{"formula": "La2Rh", "sg": "P-3m1", "xc": "PET-OMat-S (machine-learned potential)", "Voigt–Reuss–Hill shear modulus [GPa]": 9.61, "VRH Young's modulus [GPa]": 25.03, "elastic tensor component C11 [GPa]": 50.56, "elastic tensor component C12 [GPa]": 16.36, "elastic tensor component C13 [GPa]": 10.88, "elastic tensor component C33 [GPa]": 25.10}